DFT results

Calculations on a surface N atom (bonded to H and Si, and to Si of the adsorbate; donating an H bond to N; level with the adsorbate-free surface's top heavy atom) beside the adsorbed product of the step N-SiHCl2* + NH3 → N-SiHCl(NH2)* + HCl (earlier: SiHCl3 binds at N-H and loses Cl as HCl) on β-Si3N4(0001) slab terminated by 6.0 NH2 and 6.0 NH per square nanometer of surface (coverage 0.67 per nm²) with r2SCAN on r2SCAN+rVV10 geometries (remark: the product may have lower forms) yield a Bader charge of N (ground state) of -2.04 e and a Bader charge of N (with the core hole, counting its charge) of -1.61 e.